Calculated properties

compound	symmetry	case	method	calculated bandgap [eV]
MgZn5Te6	P3m1	-	r2SCAN meta-GGA	1.82
NiAu2Zn	Pmmm	-	GGA-PBEsol	0.00
Mg3Cd2ZnTe6	P3m1	-	HISS	2.27
BaAuGa3	I4mm	-	HISS	0.00
Ag2PbSiTe4	I-42m	fixed Ag2CdSiTe4 cell	HSE06 hybrid DFT	0.68
LaIrC2	Cmcm	-	HSE06 hybrid DFT	0.00
Cs2AgNbSe4	Fddd	-	DD-r2SCANH+SOC	3.29
CaGeO3 perovskite	Pnma	-1.5% biaxial strain in the (100) plane	HISS	5.11